Calculations on In4GaBr5 (space group I4/m) with r2SCAN+rVV10 yield a volume of 33.7 Å³ per atom. With DFT-r2SCAN, we obtain for GdSc3(BO3)4 (space group R32) a volume of 10.9 Å³ per atom. Calculations on CsTl2NbO4 (space group Pmn21) with r2SCAN+rVV10 yield a volume of 23.4 Å³ per atom. With DFT-r2SCAN, we obtain for BaGaNbO5 (space group C2/c) a volume of 14.5 Å³ per atom. With DFT-r2SCAN, we obtain for Hf3Ti2In (space group Cmmm) a volume of 20.6 Å³ per atom. Calculations on Pd6AlSb (space group P4/mmm) with DFT-r2SCAN yield a volume of 15.3 Å³ per atom. Calculations on Cu3Ni4NbO12 (space group Cm) with r2SCAN+U yield a volume of 9.3 Å³ per atom. Calculations on La2ScAg3Sn4 (space group P-4m2) with DFT-r2SCAN yield a volume of 25.5 Å³ per atom.